formula & case & theory & remark & result \\
\hline
amorphous SiO$_{2}$ surface with OH at an areal density of 4.1 nm⁻² & O atom (in C7H8OSi; bonded to C and Si; accepting an H bond from O) of the adsorbed product of the step O-H* + O-SiPh(OMe)2* → (O)2SiPh(OMe)* + MeOH (earlier: SiPh(OMe)3 binds at O-H and loses OMe as MeOH), coverage 0.69 per nm² & r²SCAN ΔSCF on r²SCAN+rVV10 geometries & its lab check passed, but had no case like this; one small patch, and a learned potential made the glass; the surface is metastable, as it has a lower form; the product may have lower forms & core-level O 1s binding energy (from the vacuum level of the adsorbate-free surface, calibrated to one measured line) 538.36 eV; core-level O 1s binding-energy shift (relative to the substrate's own line) 0.15 eV; initial-state part of the O 1s shift (relative to the substrate's own line) 0.17 eV; final-state (screening) part of the O 1s shift (relative to the substrate's own line) -0.02 eV \\
low-density amorphous InGaZnO$_{4}$ (5.53 g/cm³) & O atom (bonded to 2 In and 1 Ga; 3.41 Å from the defect) at interstitial H (charge +1; as a hydroxyl; nearest metals Zn at 2.6 Å, In at 2.7 Å, In at 2.8 Å, Ga at 3.2 Å and Ga at 3.2 Å) & LAK on r²SCAN geometries & such values missed their lab check; a learned potential made the glass; includes a lasting rearrangement of the glass & quadrupole coupling C_Q of ¹⁷O 4.51 MHz \\